First-principles data

SmBCO (Ba2Cu3O7Sm), (100) surface, top layer Cu3O5, then Ba2SmO2
functional: DFT-r2SCAN
work function φ: 6.28 eV